Simulation summary

* Ti-Mn-Ga compound TiMn2Ga4 (#139): r²SCAN Mn quadrupolar coupling magnitude 46.6 MHz, highest nuclear quadrupole resonance frequency of manganese 14.0 MHz, principal component of the electric field gradient at the gallium site -5.07 ×10²¹ V/m², Ga-site field-gradient asymmetry parameter 0.56, Ga quadrupolar coupling magnitude 21.0 MHz, highest nuclear quadrupole resonance frequency of gallium 11.0 MHz
* europium iridium germanide Eu3Ir4Ge4 (#217): r²SCAN mean atoms-in-molecules (AIM) basin volume for Eu 20.0 Å3, mean atoms-in-molecules (AIM) basin volume for Ir 22.7 Å3, mean atoms-in-molecules (AIM) basin volume for Ge 18.3 Å3
* Sc-Mg-Zn compound Sc5MgZn4 (#123): r²SCAN Drude plasma frequency 3.42 eV, square root of the mean-square Fermi velocity 3.21 ×10⁵ m/s, ρλ 15.1 ×10⁻¹⁶ Ω m², min. plasma freq. 3.16 eV, maximum plasma energy ħω_p 3.55 eV, resistivity × MFP along the best axis 13.8 ×10⁻¹⁶ Ω m²
* Zr-Fe-Al compound ZrFeAl (#74): r²SCAN modulus of rigidity (G) 86.2 GPa, E-modulus 208 GPa, transverse contraction ratio 0.21, ρ 5.95 g cm⁻³, modulus of hydrostatic compression 119 GPa, elastic anisotropy (universal index) 0.13
* pyrite-type NiS2 (Pa-3): r²SCAN occupation n_3d per Ni atom 8.5, occupied Ni 3d band centre relative to the VBM -2.76 eV, occupation n_3p per S atom 4.5, occupied S 3p band centre relative to the VBM -4.54 eV
* yttrium aluminum silicide YAlSi (#187): r²SCAN Y 4d PDOS at EF (states/eV/Y atom) 0.20, Al 3p PDOS at EF (states/eV/Al atom) 0.086, Si 3p PDOS at EF (states/eV/Si atom) 0.041
* Cs5TlI6 (C2/m): r2SCAN+rVV10 NN Tl–I separation 3.58 angstrom, NN Cs–I separation 3.78 angstrom
* antiperovskite BrORb3: r2SCAN+rVV10 CBM effective mass 0.37 m₀
* strontium cerium indium sulfide Sr2CeInS5 (#36): r2SCAN+rVV10 net magnetization 0.1 μB per atom
* thallium niobium bromide Tl2NbBr6 (#14): HSE calculated smallest direct band-gap energy Eg,dir 1.36 eV
* Ac-Ni-In compound Ac2Ni2In (#65): r²SCAN 400–700 nm absorption cross section per volume of a sphere in water in the small-particle limit 17 μm²/μm³, 700–1350 nm absorption cross section per volume of a sphere in water in the small-particle limit 5.3 μm²/μm³
* Y6C3Se2 (C2/m): r²SCAN average net Bader charge per Y atom 1.70 e, average net Bader charge per C atom -2.38 e, average net Bader charge per Se atom -1.53 e
* Na2Ca2NpO6 (C2/m): r2SCAN+U magnitude of the Np spin magnetic moment with spin-orbit coupling 0.97 μB, net spin magnetisation including spin-orbit coupling 0.95 μB per formula unit
* Hf-Ta-Nb compound HfTa3Nb (#63): r²SCAN D(EF) with spin-orbit interaction 1.32 per eV per atom, binding energy per atom relative to free atoms (SOC included) 6.91 eV atom⁻¹
* barium palladium phosphide Ba2Pd5P4 (#69): r²SCAN bare conduction-electron plasma energy Ep 3.18 eV, minimum Drude plasma frequency over polarization directions 2.95 eV, lowest-energy plasmon 11.69 eV, percentage of solar radiation absorbed by an opaque slab 50 %, daylight transmittance of a 10 nm film 40 %, bandwidth of hyperbolic dispersion 0.00 eV
* C2Li2O4 (#14): r2SCAN shifted to the HSE06 gap direct absorption onset at α = 1 μm⁻¹ 5.61 eV, calculated onset energy in excess of the band gap Eg 0.27 eV, direct absorption onset at α = 10 μm⁻¹ 6.06 eV, α_direct at λ = 589 nm 0.00 per μm, ideal solar conversion efficiency of a 0.5 micron thick PV cell without phonon-assisted absorption 0.0 %
* CeLiOP (#129): r²SCAN splitting of the top two valence bands 0.00 eV
* potassium arsenide K4As3 (#63): r2SCAN+rVV10 nearest-neighbour As–As distance 2.41 angstrom, NN K–As separation 3.37 angstrom
* BaSr2Ga2 (Cmc21): r2SCAN+rVV10 (remark: metallic, and in good metals electrons carry most of the heat) bulk/shear modulus ratio 2.06, longitudinal wave velocity 2.82 km s⁻¹, transverse speed of sound 1.53 km s⁻¹, mean acoustic wave velocity 1.71 km s⁻¹, θ_Debye 151 K, minimum lattice thermal conductivity 0.29 W m-1 K-1
* manganese gallium germanide Mn6GaGe (#187): r²SCAN volume 14 A^3/atom
* NpMo2O6 (P42/mnm): r2SCAN+U net magnetization 0.8 μB per atom
* Zr-Ti-Bi compound Zr3Ti2Bi3 (#193): r²SCAN spontaneous magnetization 0.091 T, spin polarisation at the Fermi level 35 %
* sodium cobalt zirconium selenide NaCoZrSe3 (#11): r²SCAN occupation n_3d per Co atom 7.7, occupied Co 3d band centre relative to the VBM -2.23 eV, occupation n_4d per Zr atom 2.8, occupation n_4p per Se atom 4.7, occupied Se 4p band centre relative to the VBM -3.25 eV
* Sr-Sc-Pd-Sn compound Sr2ScPd4Sn3 (#115): r²SCAN interband contribution to ε2 at 0.5 eV 65, interband contribution to ε2 at 0.75 eV 52, interband contribution to ε2 at 1 eV 33, interband contribution to ε2 at 1.25 eV 22, interband contribution to ε2 at 1.5 eV 20, interband contribution to ε2 at 2 eV 10
* Sr-Mg-In compound Sr6MgIn5 (#71): r²SCAN E_f -0.5 eV atom⁻¹
* CrRh6Cu (P4/mmm): r²SCAN Drude plasma frequency 4.65 eV, square root of the mean-square Fermi velocity 3.29 ×10⁵ m/s, ρλ 8.61 ×10⁻¹⁶ Ω m², min. plasma freq. 3.95 eV, maximum plasma energy ħω_p 4.96 eV, resistivity × MFP along the best axis 7.65 ×10⁻¹⁶ Ω m²
* F7Mn6O5 (#5): r2SCAN+U NN Mn–O separation 1.83 angstrom, NN Mn–F separation 1.98 angstrom
* iridium indium boride Ir2In2B (#71): r²SCAN real relative permittivity (n² − k²) at 633 nm -1.2, ε2 at 633 nm 7.9
* K3CeCl6 (R-3): r2SCAN+U shifted to the HSE06 gap refractive index extrapolated to infinite wavelength 1.50, high-frequency dielectric constant 2.26, real part of the complex refractive index at 589 nm 1.52, double refraction at long wavelengths 0.007, Δn at 589 nm 0.007, Vd 62
* SrPdZn2 (Cmcm): r²SCAN E_f -0.5 eV atom⁻¹
* C28H32NiP2S2 (#2): r2SCAN+rVV10 distance to the convex hull 132 meV/atom, cohesive energy 4.81 eV atom⁻¹, ρ 1.45 g cm⁻³
* MnZrO3 (R-3): r2SCAN+U E_f -3.1 eV atom⁻¹